- orthorhombic Zr2Ag3Al2 intermetallic [#65]: r2SCAN number of electrons in occupied 4d states per Zr atom 3.2, occupied Zr 4d band centre relative to E_F -2.09 eV, number of electrons in occupied 4d states per Ag atom 9.8, occupied Ag 4d band centre relative to E_F -4.85 eV, number of electrons in occupied 3p states per Al atom 2.3, occupied Al 3p band centre relative to E_F -3.30 eV